{"formula": "Sn2MnZnO6", "sg": "R3", "xc": "r²SCAN+U", "magnetization M [Bohr magnetons per atom]": 0.00}
{"formula": "TiCoTeO6", "sg": "P-31c", "xc": "r²SCAN+U", "magnetization M [Bohr magnetons per atom]": 0.00}
{"formula": "Zn2Ni9O13", "sg": "C2/m", "xc": "r²SCAN+U", "magnetization M [Bohr magnetons per atom]": 0.02}
{"formula": "AlSc3", "sg": "P6_3/mmc", "xc": "r²SCAN", "magnetization M [Bohr magnetons per atom]": 0.39}
{"formula": "Cu2Ca3Si4O14", "sg": "C2/c", "xc": "r²SCAN", "magnetization M [Bohr magnetons per atom]": 0.00}
{"formula": "PaCr2Na3Se6", "sg": "C2/m", "xc": "r²SCAN", "magnetization M [Bohr magnetons per atom]": 0.67}
{"formula": "C5H9GdN2O8", "sg": "C222_1", "xc": "r²SCAN+rVV10", "magnetization M [Bohr magnetons per atom]": 0.00}
{"formula": "Fe2Se", "sg": "Cmcm", "xc": "r²SCAN+rVV10", "magnetization M [Bohr magnetons per atom]": 0.00}